When C trapped at a vacancy in Co (P63/mmc) (ferromagnetic, C next to 5 Co) is calculated with PBEsol on rescaled RPBE geometries (remark: not checked against measurements), the binding energy of interstitial carbon to the vacancy excluding ZPE (positive for attraction) is 0.36 eV and the Eb(C–vacancy) for interstitial C (positive = attractive, incl. RPBE ZPE) is 0.38 eV.
We ran r²SCAN on C at a vacancy trap site in hafnium (P6₃/mmc, No. 194) (C at a site neighboring 6 Hf) (remark: not checked against measurements; a site further from the vacancy may bind it more) and found that its binding energy of interstitial carbon to the vacancy excluding ZPE (positive for attraction) is -0.06 eV and its binding energy Eb between the vacancy and the C interstitial (zero-point vibrations included, positive if binding is favourable) is -0.06 eV.
When carbon trapped by the nitrogen vacancy in Ta₄N₃ (I4/mmm, No. 139) (energetically preferred N site, 6 Ta in the coordination shell of C) is calculated with RPBE on rescaled r2SCAN geometries (remark: not checked against measurements), the binding energy of interstitial carbon to the vacancy excluding ZPE (positive for attraction) is 0.61 eV and the trapping energy of interstitial carbon at the vacancy (positive if trapping is favourable, including r2SCAN zero-point energy) is 0.60 eV.
We ran PBEsol on rescaled r2SCAN geometries on carbon trapped by the silicon vacancy in rhodium silicide (Pnma, No. 62) (C at a site neighboring 5 Rh) (remark: not checked against measurements) and found that its binding energy of interstitial carbon to the vacancy excluding ZPE (positive for attraction) is 2.32 eV and its trapping energy of interstitial carbon at the vacancy (positive if trapping is favourable, including r2SCAN zero-point energy) is 2.37 eV.